DFT results

Formula; Space group; Case; experimental value; Theory; Remark; Formation energy per atom [eV/atom]
AgAu3Cd2O8; P-1; -; -; MACE-MPA-0 (machine-learned potential); -; -0.53
Rb6BiAsS8; P-43m; -; -; HSE06 hybrid DFT; -; -0.88
CuWO4; P21/c; -; CuWO4 (P-1): formation enthalpy = -1105 kJ/mol (298 K); DFT (PBEsol); not the ground state; -1.55
Rh2CoAl; Fm-3m; -; -; DFT (PBEsol); -; -0.43
Fe3Pt2Pd2Ni3; P4mm; -; -; MACE-MPA-0 (machine-learned potential); -; -0.06
Ti3TaS2Te5Se; Pm; -; -; HSE06+D3(BJ); doubtful: it includes the strain energy of another functional's geometry; -0.92
PtTa2Se6; C2/m; two-dimensional crystal, number of layers: 1; -; optB88-vdW; doubtful: it includes the strain energy of another functional's geometry; -0.59
NaCuCd4In2S8; Amm2; -; -; DFT-LDA; doubtful: it includes the strain energy of another functional's geometry; -0.72